Calculated properties

Within AM05, Zr3Ge2SiN8 [No. 6] (remark: doubtful) is found to have a hole mass (harmonic mean over directions) of 1.604 m_e.
Within DFT-PBE, Sc2BiLaO6 [No. 123] (remark: doubtful) is found to have a hole mass (harmonic mean over directions) of 1.030 m_e.